Simulation summary

Formula	System	Theory	Remark	Result
otherwise H-covered Si(001)-2×1	band of the Si-Cl stretch of Cl bonded to Si (mixed with the motion of the slab's own bonds; 2 modes per cell) at the reacting site after the step SiH2Cl2(g) → SiH2Cl* + Cl* (at the two atoms of one dimer (bare Si and bare Si)), 2.4 nm² cell	rev-vdW-DF2	the product may have lower forms	mean length of the stretching bonds 2.091 Å
α-cristobalite SiO2(101) with 4.9 single silanols per nm²	band of the O-H stretch of weakly hydrogen-bonded OH bonded to Si (3 modes per cell) at the reacting site before the step O-H* + Hf(OMe)4 → O-Hf(OMe)3* + MeOH, 1.6 nm² cell	r2SCAN+rVV10	-	mean length of the stretching bonds 0.968 Å; Cartesian force constant between the bond's two atoms (along the bond) 47.1 eV/Å²; hydrogen-bond length from H to O 2.30 Å